Simulation summary

## NbVSe₄ (C2/m)
LDA results
remark: doubtful: it includes the strain energy of another functional's geometry
mixing energy relative to NbSe₂ and VSe₂ in the P63/mmc structure: 14.37 meV/atom

## BaSrPdGa(112̄0) slab (R3m), t_film = 6.7 Å
PBEsol results
surface energy: 0.62 J/m²

## SrScAg₂ (P4/mmm)
r2SCAN results
a: 3.596 Å
lattice parameter c: 7.482 Å

## Na₂SrO₂ (P3̄m1), lanthanum atom occupying a strontium lattice site, substitution level 1/6
DSH results
remark: doubtful
total spin moment ms of the cell: 0.500 μB
maximum site-projected spin moment: 0.010 μB

## Cu₂SnP₂(112̄0) slab (P3̄m1), t_film = 5.7 Å
r2SCAN results
average nearest-neighbor distance ⟨dNN⟩: 2.374 Å
geometric slab thickness excluding atomic radii: 3.896 Å
shortest interatomic distance: 2.288 Å

## Ti₂VSi₂Ge (Cmmm)
PBEsol results
a: 3.527 Å
unit-cell parameter b: 4.270 Å
lattice parameter c: 11.18 Å
crystal density: 5.432 g/cm³
average nearest-neighbor distance ⟨dNN⟩: 2.538 Å
mean interatomic distance between titanium and its 12 nearest neighbouring atoms: 2.750 Å

## Ca₃Gd₄O₉ (R3), bismuth atom occupying a calcium lattice site (site 3 of 3), substitution level 1/6
MS1 results
remark: doubtful: it includes the strain energy of another functional's geometry
substitution energy E_sub: -1.83 eV

## BaSi₄O₉ (P6̄c2), cadmium atom occupying a silicon lattice site (6-fold site), substitution level 1/8
PBEsol+U results
total spin moment ms of the cell: 2 μB
maximum site-projected spin moment: 0.226 μB